Simulation summary

HSE06 predicts that a (001) film of TaPt2 (about 10 Å thick, with Pd for the outermost Pt) has an E_vac − EF of 4.83 eV. PBEsol predicts that V6Cr5Al (Immm, No. 71) has a bulk modulus B0 of 222 GPa.